Relaxed structures from a DFT study of B on Mg's site next to Sc on Mg's site in MgO (Fm-3m)

They can include metastable forms, forms that only their symmetry keeps from distorting, and reference structures, such as a clean host or a free molecule. Many lattices were held, and may come from another functional. Learned potentials proposed many of the starting structures, and made any amorphous part.

A supercell with the defect (1 B, 78 Mg, 80 O and 1 Sc atoms, charge -1, net moment 1 μB), relaxed in HSE06:
160
Lattice="4.2038 8.4076 -8.4076 8.4076 8.4076 4.2038 8.4076 -8.4076 4.2038" pbc="T T T"
Mg 4.205 6.382 -6.375
O 6.311 6.294 -6.287
Mg 6.262 8.403 -6.318
O 8.472 8.408 -6.26
Mg 8.432 10.499 -6.285
O 8.368 2.118 -4.211
Mg 10.413 2.054 -4.187
Mg 4.205 4.219 -4.221
O 6.304 4.204 -4.205
Mg 8.398 4.203 -4.211
O 10.502 4.2 -4.203
Mg 12.6 4.253 -4.189
O 4.2 6.292 -4.184
Mg 6.293 6.309 -4.213
O 8.411 6.296 -4.207
Mg 10.505 6.303 -4.203
O 6.322 8.412 -4.187
Mg 8.41 8.403 -4.211
O 10.527 8.404 -4.195
O 8.408 10.517 -4.205
Mg 10.514 10.513 -4.203
O 10.496 12.597 -4.209
Mg 12.608 12.593 -4.199
O 12.471 2.214 -4.054
Mg 10.571 0.006 -2.17
O 2.172 2.17 -2.175
Mg 6.312 -0.002 -2.103
O 8.384 0 -2.09
Mg 4.24 2.105 -2.122
O 6.312 2.105 -2.102
Mg 8.4 2.09 -2.096
O 10.486 2.103 -2.078
O 14.716 2.109 -2.105
O 4.214 4.208 -2.1
Mg 6.31 4.208 -2.107
O 8.407 4.191 -2.113
Mg 10.506 4.196 -2.096
O 12.607 4.207 -2.086
Mg 14.707 4.203 -2.089
O 6.304 6.302 -2.113
Mg 8.407 6.284 -2.122
O 10.512 6.303 -2.107
Mg 12.603 6.309 -2.085
O 14.701 6.3 -2.104
Mg 16.816 6.309 -2.093
O 8.411 8.407 -2.141
Mg 10.52 8.407 -2.114
O 12.613 8.404 -2.102
Mg 14.704 8.404 -2.105
Mg 8.41 10.528 -2.129
O 10.515 10.512 -2.118
Mg 12.619 10.51 -2.105
O 14.712 10.504 -2.109
Mg 10.526 12.634 -2.126
O 12.613 12.595 -2.093
Mg 14.704 12.612 -2.102
Mg 12.59 2.058 -2.001
O 12.616 0.015 -1.92
O 8.405 6.267 -0.055
Mg 8.386 8.383 -0.131
Mg 6.326 -2.123 -0.001
O 8.414 -2.111 -0.002
Mg 10.523 -2.09 -0.019
Mg 4.33 -0.026 0.031
O 6.343 -0.004 0.012
Mg 8.423 -0.005 -0.01
O 10.489 0 0.025
Mg 12.601 -0.013 0.043
Mg 2.255 2.13 0.038
O 4.261 2.128 0.007
Mg 6.328 2.115 0.006
O 8.405 2.103 0.005
Mg 10.495 2.095 0.013
O 12.604 2.126 0.041
Mg 14.715 2.101 0.005
Mg 4.232 4.22 0.003
O 6.312 4.21 -0.002
Mg 8.41 4.208 -0.002
O 10.507 4.211 0.011
Mg 12.597 4.216 0.018
O 14.704 4.204 0
Mg 16.824 4.223 -0.005
Mg 6.314 6.318 -0.005
Mg 10.487 6.327 0.016
O 12.596 6.312 0.017
Mg 14.701 6.303 0.006
O 16.786 6.294 -0.007
Mg 18.984 6.383 -0.006
O 10.504 8.423 -0.024
Mg 12.586 8.41 0.028
O 14.696 8.405 -0.003
Mg 16.766 8.393 -0.004
O 18.731 8.421 -0.012
Mg 10.533 10.516 -0.043
O 12.626 10.512 -0.015
Mg 14.708 10.513 -0.009
O 2.424 -0.073 0.123
O 8.288 8.331 1.772
Mg 6.3 -4.21 2.105
O 8.413 -4.226 2.103
Mg 10.523 -4.192 2.085
Mg 4.207 -2.097 2.099
O 6.326 -2.115 2.108
Mg 8.414 -2.105 2.095
O 10.505 -2.112 2.108
Mg 12.613 -2.109 2.1
Mg 6.331 -0.005 2.122
O 8.411 -0.006 2.11
Mg 10.501 -0.003 2.105
O 12.595 -0.002 2.103
Mg 14.699 -0.002 2.081
O 6.319 2.102 2.108
Mg 8.409 2.103 2.103
O 10.504 2.102 2.11
Mg 12.602 2.112 2.106
O 14.709 2.111 2.09
O 4.199 4.2 2.098
Mg 6.308 4.209 2.113
O 8.404 4.185 2.085
Mg 10.495 4.211 2.117
O 12.602 4.217 2.108
Mg 14.709 4.213 2.097
O 16.817 4.217 2.087
O 6.285 6.295 2.094
Mg 8.361 6.303 2.138
O 10.476 6.322 2.137
Mg 12.594 6.331 2.128
O 14.712 6.307 2.103
Mg 16.827 6.322 2.081
O 18.92 6.319 2.092
O 12.631 8.424 2.115
Sc 10.24 8.507 2.371
B 8.67 -7.441 3.94
O 14.67 0.003 4.138
O 16.818 2.128 4.14
O 10.506 -4.223 4.204
O 8.411 -2.104 4.205
Mg 10.514 -2.103 4.207
O 12.604 -2.11 4.201
Mg 8.412 -0.002 4.207
O 10.503 -0.005 4.2
Mg 12.61 -0.005 4.199
O 8.412 2.093 4.203
Mg 10.512 2.102 4.204
O 12.61 2.104 4.198
Mg 14.698 2.089 4.175
O 10.528 4.184 4.21
Mg 12.614 4.207 4.207
O 14.727 4.19 4.201
Mg 16.825 4.219 4.168
O 18.917 4.215 4.185
O 8.414 6.162 4.195
O 12.665 6.266 4.215
Mg 10.472 6.303 4.253
Mg 16.783 2.126 6.147
O 12.583 0 6.279
Mg 14.728 -0.006 6.343
Mg 12.602 2.094 6.295
O 14.721 2.104 6.298
O 12.615 4.196 6.308
